Simulation summary

Sn-doped MgZnO2 (Pmc2₁) with 3.12% of the Mg sites replaced by Sn (6.6×10²⁰ cm⁻³), long-range-ordered alloy, regularly spaced neutral dopants, constrained to the pristine r2SCAN cell, no SO coupling / TASK on r2SCAN geometries (remark: not checked against measurements) / calculated mean energy of the Sn s level in the gap (above the valence band edge): 1.71 eV / calculated bottom of the Sn s level in the gap (above the valence band edge): 1.66 eV / calculated top of the Sn s level in the gap (above the valence band edge): 1.72 eV / filling of the Sn s level in the gap: 100 % / share on Sn of the Sn s level in the gap: 29 %